DFT results

At the HSE06 (relaxed in HSE06) level, the nitrogen-on-oxygen substitutional defect in amorphous indium-gallium-zinc oxide (In:Ga:Zn molar ratio of 3:1:2) (O site coordinated by one Ga (1.85 Å), two Zn (2.02, 2.05 Å) and one In (2.11 Å) in the pristine host, Fermi level at CBM, relative to ½N2 and ½O2) (remark: a learned potential made the glass; not checked against measurements, and a related check on crystals missed; one site in one model) shows a formation energy (charge 0) of 4.89 eV and a formation energy (charge -1) of 4.11 eV.